Calculated properties

tetragonal Mg2Sc2Cu (space group I4/mmm) (-1.5% [100] uniaxial strain, lateral dimensions fixed) was studied in r2SCAN+rVV10, where its density of states within about 0.2 eV of the Fermi level equals 0.650 states/eV per atom.

Within r2SCAN+D4, rhombohedral In3GaPSb3 (space group R3m) is found to have a density of states within about 0.2 eV of the Fermi level of 0.030 states/eV per atom.

Within HISS, Ta2VMo2 (space group R-3m) is found to have a density of states within about 0.2 eV of the Fermi level of 0.605 states/eV per atom, a shear modulus (Hill average) of 69.84 GPa, a Young's modulus (Hill average) of 190.9 GPa, an elastic constant C11 of 332.6 GPa, an elastic constant C12 of 203.1 GPa and an elastic constant C13 of 200.5 GPa.

Within GGA-PBEsol, ScZrSnC (space group P-6m2) is found to have a density of states within about 0.2 eV of the Fermi level of 0.326 states/eV per atom, a shear modulus (Hill average) of 80.36 GPa, a Young's modulus (Hill average) of 196.7 GPa, an elastic constant C11 of 236.8 GPa, an elastic constant C12 of 65.42 GPa and an elastic constant C13 of 61.06 GPa.

trigonal Ni2AuSn2 (space group P3m1) (P = 6 GPa) was studied in mBEEF, where its density of states within about 0.2 eV of the Fermi level equals 0.365 states/eV per atom.

Within HSE06, monoclinic In5PAs2Sb2 (space group C2/m) ([001], [010] shear strain component = +2.25%) is found to have a density of states within about 0.2 eV of the Fermi level of 0.375 states/eV per atom, an energy relative to the unstrained cell of 1.028 meV/atom and a shear stress of 0.597 GPa.

Within HSE06, tetragonal LaNi2B2C (space group I4/mmm) is found to have a density of states within about 0.2 eV of the Fermi level of 0.244 states/eV per atom.

LaSc3S4 (space group Pm-3m) (+0.75% biaxial strain in the (001) plane) was studied in HSE12, where its density of states within about 0.2 eV of the Fermi level equals 0.441 states/eV per atom, its energy relative to the unstrained cell equals 1.803 meV/atom and its mean in-plane stress, positive in tension equals 1.881 GPa.

Ta3Mo (space group P4/nmm) was studied in LDA, where its density of states within about 0.2 eV of the Fermi level equals 0.996 states/eV per atom.

CoNi2Ga (space group P4/mmm) (-1% uniaxial strain along [001]) was studied in OFR2, where its density of states within about 0.2 eV of the Fermi level equals 0.819 states/eV per atom, its mean Fermi velocity equals 2.201 10⁵ m/s, its spin polarisation near the Fermi level equals -73.93 %, its largest spin moment on one atom equals 1.548 μB, its energy relative to the unstrained cell equals 0.193 meV/atom and its uniaxial stress, positive in tension equals -1.068 GPa.

Within HSE06, Lu4Ti2MgZnN2 (space group I4/mmm) (on the lattice of Sc4Ti2MgZnN2) is found to have a density of states within about 0.2 eV of the Fermi level of 0.359 states/eV per atom.

Within GGA-PBEsol, Ti2GaB6 (space group R-3m) is found to have a density of states within about 0.2 eV of the Fermi level of 0.196 states/eV per atom, a shear modulus (Hill average) of 173.1 GPa, a Young's modulus (Hill average) of 414.9 GPa, an elastic constant C11 of 537.3 GPa, an elastic constant C12 of 151.6 GPa and an elastic constant C13 of 85.40 GPa.